Simulation summary

With r2SCAN, we obtain for Y4PAsSb2 [P2/m] a density of states within about 0.2 eV of the Fermi level of 0.113 states/eV per atom.
Calculations on W6IrRh [Pm-3, no. 200] with r2SCAN+SOC yield a density of states within about 0.2 eV of the Fermi level of 0.953 states/eV per atom.
Calculations on Hf2WSi2Ge [Cmmm] with LDA yield a density of states within about 0.2 eV of the Fermi level of 0.550 states/eV per atom.
Calculations on OsSn2 [I4/mcm, no. 140] (+3% uniaxial strain along [100]) with PBEsol (remark: doubtful: the cell's symmetry or starting geometry may have kept it from a lower structure) yield a density of states within about 0.2 eV of the Fermi level of 0.875 states/eV per atom, an energy relative to the unstrained cell of 9.814 meV/atom and a uniaxial stress, positive in tension of 5.113 GPa.
With rVV10, we obtain for MnSeTe [P3m1, no. 156] a density of states within about 0.2 eV of the Fermi level of 0.473 states/eV per atom, a mean Fermi velocity of 3.747 10⁵ m/s, a spin polarisation near the Fermi level of 31.55 %, a shear modulus (Hill average) of 15.30 GPa, a Young's modulus (Hill average) of 40.47 GPa and an elastic constant C11 of 79.41 GPa.
When Dy2O2Se (P-3m1) is measured, the ordered moment is 9 μB (for Dy, 1.5 K). With r2SCAN, we obtain for Dy2O2Se [P-3m1] a density of states within about 0.2 eV of the Fermi level of 1.851 states/eV per atom, a spin polarisation near the Fermi level of -100 % and a largest spin moment on one atom of 4.797 μB.
With N12, we obtain for BaMgAgGa [R3m] a density of states within about 0.2 eV of the Fermi level of 0.723 states/eV per atom and a mean Fermi velocity of 3.495 10⁵ m/s.
With PBEsol, we obtain for In7Te [Fm-3m] (-0.75% uniaxial strain along [110]) (remark: doubtful: the k-mesh, or the interpolation on it, may be too coarse) a density of states within about 0.2 eV of the Fermi level of 0.382 states/eV per atom, an energy relative to the unstrained cell of 0.129 meV/atom and a uniaxial stress, positive in tension of -0.258 GPa.
With TASK, we obtain for Zn3PrBi2 [P-3m1] (on the lattice of Li3PrBi2) a density of states within about 0.2 eV of the Fermi level of 0.910 states/eV per atom, a spin polarisation near the Fermi level of 62.19 % and a largest spin moment on one atom of 2.156 μB.
Calculations on Ag2SnSbSe4 [P2/m] with LDA (VWN) yield a density of states within about 0.2 eV of the Fermi level of 0.228 states/eV per atom.
Calculations on Co2TiSi2 [I4/mmm, no. 139] with WC yield a density of states within about 0.2 eV of the Fermi level of 0.547 states/eV per atom.
Calculations on CoSn4 [Ccce, no. 68] (on the lattice of AuSn4) with v2-sregTM yield a density of states within about 0.2 eV of the Fermi level of 0.554 states/eV per atom.
Calculations on NbPt2Al [Fm-3m, no. 225] (on the lattice of NbRu2Al) with PBEsol yield a density of states within about 0.2 eV of the Fermi level of 0.747 states/eV per atom and a mean Fermi velocity of 4.669 10⁵ m/s.
Calculations on NbZr2TiN2 [Amm2, no. 38] with PBEsol yield a density of states within about 0.2 eV of the Fermi level of 0.459 states/eV per atom.
With r2SCAN+SOC, we obtain for Ti2TaC [P63/mmc, no. 194] (at 20 GPa) a density of states within about 0.2 eV of the Fermi level of 0.791 states/eV per atom.
With PBEsol, we obtain for SrLi4Ge3 [P4/mmm] a density of states within about 0.2 eV of the Fermi level of 0.444 states/eV per atom, a shear modulus (Hill average) of 18.32 GPa, a Young's modulus (Hill average) of 46.07 GPa, an elastic constant C11 of 55.27 GPa, an elastic constant C12 of 23.59 GPa and an elastic constant C13 of 20.81 GPa.
With r2SCAN, we obtain for MnPd2Ga [Fm-3m, no. 225] a density of states within about 0.2 eV of the Fermi level of 0.426 states/eV per atom, a mean Fermi velocity of 7.739 10⁵ m/s, a spin polarisation near the Fermi level of -17.51 % and a largest spin moment on one atom of 4.004 μB.
With AM05, we obtain for Au2Bi3 [P63/mmc, no. 194] a density of states within about 0.2 eV of the Fermi level of 0.449 states/eV per atom.
With PBEsol, we obtain for Ir3NiGe4 [Pm, no. 6] a density of states within about 0.2 eV of the Fermi level of 0.362 states/eV per atom.
Calculations on PdTe2 [P-3m1, no. 164] with AM05 yield a density of states within about 0.2 eV of the Fermi level of 0.506 states/eV per atom and a mean Fermi velocity of 6.338 10⁵ m/s.
Calculations on Re2GaC [P63/mmc] with rev-vdW-DF2 yield a density of states within about 0.2 eV of the Fermi level of 0.819 states/eV per atom.
Calculations on Y2Cr2C3 [C2/m] with MS-B86bl yield a density of states within about 0.2 eV of the Fermi level of 0.628 states/eV per atom.
Calculations on Ti2Sn [P63/mmc, no. 194] (+1.5% uniaxial strain along [11-20]) with rMS-RPBEl yield a density of states within about 0.2 eV of the Fermi level of 0.546 states/eV per atom.
With SCAN, we obtain for CaCrO2 [P4/mmm, no. 123] (remark: not the ground state) a density of states within about 0.2 eV of the Fermi level of 0.201 states/eV per atom, a mean Fermi velocity of 4.184 10⁵ m/s, a spin polarisation near the Fermi level of 16.95 % and a largest spin moment on one atom of 3.033 μB.
Calculations on VTe3 [Cmcm, no. 63] (at 1 GPa) with SG4 yield a density of states within about 0.2 eV of the Fermi level of 0.514 states/eV per atom.
With rev-vdW-DF2, we obtain for InB3N2Sb2 [Pmm2, no. 25] a density of states within about 0.2 eV of the Fermi level of 0.152 states/eV per atom.
Calculations on La2Ir4GaSi3 [P-4m2, no. 115] with TASK yield a density of states within about 0.2 eV of the Fermi level of 0.521 states/eV per atom.
With HISS+SOC, we obtain for HfPo [Fm-3m] a density of states within about 0.2 eV of the Fermi level of 0.752 states/eV per atom.
Calculations on PdCu [R-3m, no. 166] with mBEEF yield a density of states within about 0.2 eV of the Fermi level of 0.460 states/eV per atom and a mean Fermi velocity of 6.455 10⁵ m/s.
Calculations on VSnS3Se [Pm, no. 6] (on the lattice of TaSnS3Se) with LDA yield a density of states within about 0.2 eV of the Fermi level of 0.477 states/eV per atom, a spin polarisation near the Fermi level of 52.03 % and a largest spin moment on one atom of 0.737 μB.
Calculations on Ru3Pt2Ni [C2/m, no. 12] with r2SCAN yield a density of states within about 0.2 eV of the Fermi level of 1.189 states/eV per atom, a shear modulus (Hill average) of 154.2 GPa, a Young's modulus (Hill average) of 393.5 GPa, a Poisson's ratio (Hill average) of 0.276, a longitudinal speed of sound in a polycrystal of 5.718 km/s and a transverse speed of sound in a polycrystal of 3.182 km/s.
With r2SCAN, we obtain for V3AlN [Cmcm, no. 63] (on the lattice of V3GaN) a density of states within about 0.2 eV of the Fermi level of 0.766 states/eV per atom.